Calculated properties

At the DD-RSH-CAM level, the point defect Rh_Ge in cristobalite-like GeSe2 [I-42d, #122] shows a nearest-neighbor Rh-Se distance (charge state +1) of 2.30 Å, an off-centre displacement of the Rh atom at charge +1 of 0.02 Å, a nearest-neighbor Rh-Se distance (charge state 0) of 2.32 Å, an off-centre displacement of the Rh atom at charge 0 of 0.25 Å, a nearest-neighbor Rh-Se distance (charge state -1) of 2.34 Å and an off-centre displacement of the Rh atom at charge -1 of 0.47 Å.